Formula; Symmetry; System; Method; Remark; γ_surf [J m-2]
Al3 As1 Ga1 P3(11-20) slab; P3m1; film thickness 7.8 Å; TM; doubtful: it includes the strain energy of another functional's geometry; 0.83